Formula & Space group & Functional & C33 [GPa] & C44 [GPa] & ν_VRH & Isotropic aggregate V_P [km s⁻¹] & Shear sound speed (polycrystalline) [km s⁻¹] & Debye temperature derived from elastic moduli [K] \\
\hline
YZr3C2S2 & P3m1 & DFT (PBEsol) & 310.7 & 129.5 & 0.216 & 7.237 & 4.354 & 571.6 \\
ZnCu2RuY4 & R-3m & DFT (PBEsol) & 146.8 & 34.21 & 0.310 & 4.474 & 2.346 & 286.7 \\
In2Ca2Sr2N & I41/amd & DFT (PBEsol) & 68.68 & 36.01 & 0.200 & 4.345 & 2.662 & 292.8 \\
La4PSe3 & I4/mmm & DFT (PBEsol) & 191.3 & 22.70 & 0.279 & 4.582 & 2.537 & 280.2 \\